Calculated properties

We ran transition-state theory with Eckart tunneling on PW6B95-D3(BJ)//ωB97X-D3(BJ) on the gas-phase protolysis Sc(Me-amd)3 + CH3OH → Sc(Me-amd)2(CH3O) + HMe-amd (HMe-amd: N,N'-dimethylacetamidine, Me-amd: N,N'-dimethylacetamidinate) (remark: the same calculation in ωB97M-V missed its lab check on rates; overstated, as the saddle lies below the reactants) and found that its log10 k_HPL at 100 °C (k in cm³/molecule/s) is -10.4, its log10 k_HPL at 200 °C (k in cm³/molecule/s) is -11.5, its log10 k_HPL at 300 °C (k in cm³/molecule/s) is -12.2 and its log10 k_HPL at 400 °C (k in cm³/molecule/s) is -12.7.
When a metal–insulator–metal stack (P42/nmc HfO2 (100) film, TaN (111) electrodes with Ta termination, short-circuited) (thickness 8 cation planes, lattice fixed to that of the polar phase, pseudocubic notation, in-plane fourfold axis along the long axis of the polar phase, rocksalt TaN electrodes matched to the film, abrupt single-domain) is calculated with RPBE on r2SCAN+rVV10 geometries (remark: the same calculation in HSE06 missed its lab check; an electrode reconstructed), the n-type Schottky barrier height ΦBn (mean of the two interfaces) is 0.81 eV and the mean Schottky barrier for holes at the two interfaces is 4.00 eV.
We ran HISS on a carbon monovacancy paired with a silicon-on-carbon antisite in 4H-silicon carbide (C(k) and C(k) sites, total magnetization 0 μ_B (q = +2) and 1 μ_B (q = +1)) (remark: this method missed its lab check) and found that its (2+/+) defect level above the top of the valence band is 1.56 eV and its (2+/+) defect level below the bottom of the conduction band is 2.12 eV.
We ran rev-vdW-DF2 on a cluster of 6 Pd atoms on the clean rutile TiO2(110) surface (unreacted on the surface) (remark: the same calculation in r2SCAN+rVV10 missed its lab check; depends on the slab's thickness) and found that its total energy difference, heaped or upright configuration minus flat-lying configuration is -0.63 eV.
When an O atom (bonded to 2 In and 1 Zn at 2.00 to 2.11 Å) in amorphous 4:1:1 indium-gallium-zinc oxide (pristine structure from quench run 6) is calculated with LAK on r2SCAN geometries (remark: such values missed their lab check; a learned potential made the glass), the ¹⁷O NMR quadrupolar coupling parameter C_Q is 3.30 MHz.
When an O atom (bonded to 1 Ga and 2 Zn; 3.11 Å from the defect) at an O vacancy (charge 0; the missing O was bonded to 1 Ga and 2 Zn; nearest metals Ga at 1.5 Å, Zn at 1.6 Å, Zn at 1.7 Å, Zn at 3.5 Å and Zn at 3.6 Å) in amorphous Ga-Zn oxide (Ga:Zn = 1:1) is calculated with HSE06 on r2SCAN geometries (remark: such values missed their lab check; a learned potential made the glass), the ¹⁷O NMR quadrupolar coupling parameter C_Q is 5.60 MHz.
We ran PBEsol on HSE06 geometries on a Si dangling bond (backed by two Si and one Ge, a centre of the Pb family) (charge -1; 0.7 Å into the Si0.5Ge0.5 from the interface; nearest its centre are Si at 0.0 Å, Si at 2.3 Å and Si at 2.3 Å) in a stack of SiO2 on Si0.5Ge0.5(001) strained to Si (remark: atoms' shifts narrowly missed their lab check; one small model of the interface; the alloy is an ordered stand-in) and found that its defect-induced Si 2p core-level binding energy shift (initial-state approximation, single atom at 4.1 Å from the defect centre, lower-valued of 2 groups there) is -0.38 eV, its defect-induced initial-state Si 2p binding-energy shift for one atom 4.1 Å from the defect center (higher-valued of 2 site types at that distance) is -0.26 eV, its change in initial-state Si 2p binding energy caused by the defect at one atom 4.2 Å from its centre is -0.32 eV and its change in initial-state Ge 2p binding energy caused by the defect at one atom 4.2 Å from its centre is -0.35 eV.
We ran r2SCAN+rVV10//rev-vdW-DF2 on the reaction COH* → OH* + C* on Si-terminated ZrSi2(021) (axes c < a < b) (remark: not checked against measurements) and found that its energy change of the surface reaction, each species adsorbed on its own is -2.23 eV.
We ran DD-PBE0 on HSE06 geometries on a hydrogen interstitial paired with zinc at the aluminum position in wurtzite aluminum nitride (charge -1, spin 1/2, about Cs symmetry, nucleus: N with 4 Al at 1.87 to 1.92 Å and 1 H at 2.14 Å, 2.14 Å from the atom with the most spin) (remark: this charge is never the stable one) and found that its isotropic ¹⁴N hfcc is 11.8 MHz, its ¹⁴N anisotropic hyperfine constant b (A∥ = a + 2b) is 3.03 MHz, its ¹⁴N quadrupole coupling constant e²qQ/h is 0.13 MHz and its atomic spin population (Voronoi partitioning) is 0.053 electrons.
When the recoil ejection of Si from the surface of non-crystalline SiO2 with OH, in reconstructed form (kick along the outward normal to the Si atom and not to its ligands, which has 4 Si-O bonds to the surface or its ligands and lies 2.57 Å below the highest atom, 1.45 nm² cell at 0 K, one trajectory after a recoil of 29.8 eV) is calculated with r2SCAN molecular dynamics (remark: a learned potential made the glass), the potential energy change at 5.92 fs is 6.05 eV, the potential energy change at 12.6 fs is 9.16 eV, the potential energy change at 19.4 fs is 14.49 eV, the potential energy change at 27.54 fs is 18.11 eV, the potential energy change at 35.98 fs is 19.78 eV and the potential energy change at 45.77 fs is 20.94 eV.
We ran r2SCAN+rVV10//rev-vdW-DF2 on Si2Cl6 adsorbed on Si-terminated Mo3Si(110) precovered with 5.9 Br per nm² (1.35 nm² cell) (remark: the same calculation in rev-vdW-DF2 missed its lab check on clean surfaces) and found that its energy of adsorption (negative = exothermic) is -0.47 eV.
We ran PBE0-D3(BJ)/SMD//B3LYP-D4 on Zr silicate Zr-O scission by HF2⁻ (ZrF3-OSi(OH)3 cluster, aqueous phase) (3 added explicit waters, c(etchant) = 1 mol/L, via initial addition of the new group to the metal) (remark: this method missed its lab check; the change with temperature is unreliable; the metal has fewer neighbors than in many solids, so may react far more easily than its film; the metal may hold too few waters; ωB97M-V's barriers on metals are below measured ones; forms with a further bridge, which can be much lower, were left out) and found that its log10 of the Eyring rate constant per bond (s⁻¹) at 80 °C and 1 M etchant is 6.1.
We ran hybrid DFT (HSE06) on titanium at the hafnium position paired with strontium at the hafnium position in HfZrO4 (HZO) (Pc) (chemically ordered alloy, most stable configuration at every charge state) (remark: the pair may not be bound; not checked against measurements) and found that its defect relaxation volume in charge state -4 at EF = E_VBM is 20.2 Å³ and its relaxation volume (charge state -4, electron reservoir at the CBM) is 13.2 Å³.
When the first transition state in the aqueous cleavage of the Si-O bond of Si-OH at a corner of the cube Si8O12, whose other corners bear H (a cluster model of SiO2) by water (helped by H3PO4) (3 further explicit waters, etchant at 1 mol/L, associative path; at this point: Si-O forms and 2 H transfers) is calculated with B3LYP-D4/C-PCM, the length of the Si–O bond to the leaving group is 1.751 Å, the abs(ν_imag) is 517 cm⁻¹, the length of the partially formed Si-O bond is 1.801 Å and the angle of the bond being formed to the leaving-group bond is 84 degrees.
We ran PW6B95-D3(BJ)//ωB97X-D3(BJ) on the encounter complex in the gas-phase protolytic reaction of Mo(CH3O)2Cl2 with CH3OH yielding Mo(CH3O)3Cl and HCl (in the S = 1 spin state) (remark: not checked against measurements) and found that its ΔH(298 K) relative to separated reactants is -84.3 kJ mol⁻¹.
We ran r2SCAN with HSE06 band edges on indium at the lanthanum position in hexagonal lanthana (P-3m1) (remark: such peaks were too low in GaN) and found that its luminescence peak if a centre of charge -2 captures a hole radiatively is 2.26 eV.